Calculated properties

thermal ALD of MoSi2 on Mo/Si-terminated tetragonal MoSi2(110) from MoF5, then SiH4, then H2, doses: 10 Pa for 2 s then 100 Pa for 10 s then 100 Pa for 10 s, with 5 s purges
functional: a mean-field microkinetic model on optB88-vdW//rev-vdW-DF2 (worse than guessing on published processes)
remark: this model missed its lab check; growth from the precursor alone may be false; some by-products' volatility is assumed; self-limited growth; the outcome rests on a by-product's vapour pressure, which is very unsure
net Mo GPC at 200 °C: 6.7 atoms/nm²
net Si GPC at 200 °C: 14 atoms/nm²

Mo thermal ALD on Mo(111) (precursor: Mo(allyl)Cp(CO)2, reactant: O2), doses: 10 Pa for 2 s then 100 Pa for 10 s, with 5 s purges
functional: a mean-field microkinetic model on optB88-vdW//rev-vdW-DF2 (worse than guessing on published processes)
remark: this model missed its lab check; the growth of metal is probably false, as such processes give oxides; the precursor already loosens a ligand as it lands; the model has no sink for the precursor's carbon, so any that stays limits growth; saturation is unsure, as dense layers rebuild the surface; self-limited growth, with solid MoO2 favoured
net Mo GPC at 300 °C: 3.5 atoms/nm²

thermal ALD, film: Mo5Si3, starting surface: Mo5Si3(110), Si-terminated, pulse sequence: MoF6, SiH4, H2, doses: 10 Pa for 2 s then 100 Pa for 10 s then 100 Pa for 10 s, with 5 s purges
functional: a mean-field microkinetic model on rev-vdW-DF2 (worse than guessing on published processes)
remark: this model missed its lab check; some by-products' volatility is assumed; saturation is unsure, as dense layers rebuild the surface; self-limited growth, off the film's composition; the amount may depend on the film's assumed reach
net Mo GPC at 300 °C: 14 atoms/nm²
net Si GPC at 300 °C: 29 atoms/nm²
net Mo GPC at 400 °C: 10 atoms/nm²
net Si GPC at 400 °C: 20 atoms/nm²